With DFT-r2SCAN, we obtain for Ge replacing Cd (Ge_Cd) in cadmium telluride (charge 0, atom: Te with 3 Cd at 2.84 Å and 1 Ge at 2.89 Å, 2.9 Å from the defect) a Te Bader charge q (ground state) of -0.58 e and a Bader charge difference Δq of Te (defective minus pristine crystal) of 0.02 e.